r2SCAN predicts that YFe9Al2 [P4/mbm] has a DOS at the Fermi level of 0.68 per eV per atom. r²SCAN+rVV10 predicts that Nb1 S4 Ta1 [Pm] has a Ta–S nearest-neighbor distance of 2.46 Å and a Nb–S nearest-neighbor distance of 2.48 Å.